Computed values

Compound	Space group	Case	Functional	Remark	Result
orthorhombic ordered NbPd2In0.5Ga0.5	Pmmm	+4.5% shear strain between [001] and [100]	DFT (LDA)	-	density of states N(E) averaged over approximately E_F ± 0.2 eV 0.660 states/eV per atom
Fe3Co3Ni	I4mm	-1.2% biaxial strain in the (110) plane	DFT-HSE06	-	density of states N(E) averaged over approximately E_F ± 0.2 eV 0.457 states/eV per atom; spin polarization P close to the Fermi level -60.65 %; highest spin moment of any atom 3.148 μB
Co5AlCu	I4mm	+1.6% biaxial strain in the (001) plane	DFT-PBEsol	-	density of states N(E) averaged over approximately E_F ± 0.2 eV 1.093 states/eV per atom; spin polarization P close to the Fermi level -61.97 %; highest spin moment of any atom 1.736 μB; strain energy per atom 1.625 meV per atom; mean in-plane normal stress in the tension-positive convention 1.347 GPa
orthorhombic TiMo2TaSi4	Pmm2	+2.4% biaxial strain in the (100) plane, other dimensions held	AM05	doubtful	density of states N(E) averaged over approximately E_F ± 0.2 eV 0.459 states/eV per atom
tetragonal Sr2CoPd3Zn4	P-4m2	-	DFT (LDA)	-	density of states N(E) averaged over approximately E_F ± 0.2 eV 0.528 states/eV per atom; spin polarization P close to the Fermi level -23.95 %; highest spin moment of any atom 0.387 μB
CoNi4	R-3m	-1.2% uniaxial strain along [0001]	DFT-PBEsol	-	density of states N(E) averaged over approximately E_F ± 0.2 eV 1.349 states/eV per atom; spin polarization P close to the Fermi level -75.65 %; highest spin moment of any atom 1.652 μB; strain energy per atom 1.943 meV per atom; uniaxial tensile stress (negative in compression) -4.775 GPa
monoclinic TaSn2S2Se4	C2/m	+0.75% shear strain between [010] and [100]	r2SCAN+D3(BJ)	-	density of states N(E) averaged over approximately E_F ± 0.2 eV 0.184 states/eV per atom; strain energy per atom 0.088 meV per atom; shear stress 0.156 GPa
tetragonal Y4AlS3	I4/mmm	on the lattice of Y4InS3	DFT (LDA)	-	density of states N(E) averaged over approximately E_F ± 0.2 eV 0.297 states/eV per atom
alpha-molybdenum diboride	-	+1.5% biaxial strain in the (11-20) plane	DFT-HSE06	-	density of states N(E) averaged over approximately E_F ± 0.2 eV 0.411 states/eV per atom; ⟨v_F⟩ 7.574 10⁵ m/s; strain energy per atom 8.076 meV per atom; mean in-plane normal stress in the tension-positive convention 9.642 GPa
orthorhombic Ag2Al	Cmmm	+1% uniaxial strain along [010]	DFT-r2SCAN	-	density of states N(E) averaged over approximately E_F ± 0.2 eV 0.238 states/eV per atom; strain energy per atom 0.402 meV per atom; uniaxial tensile stress (negative in compression) 0.370 GPa
NiAs-type scandium monotelluride	-	-1.6% uniaxial strain along [11-20]	DFT-PBEsol	-	density of states N(E) averaged over approximately E_F ± 0.2 eV 0.810 states/eV per atom; ⟨v_F⟩ 3.150 10⁵ m/s; strain energy per atom 1.601 meV per atom; uniaxial tensile stress (negative in compression) -1.140 GPa
cubic HfAg3	Pm-3m	on the lattice of VAg3	DFT-r2SCAN	-	density of states N(E) averaged over approximately E_F ± 0.2 eV 1.050 states/eV per atom; ⟨v_F⟩ 3.522 10⁵ m/s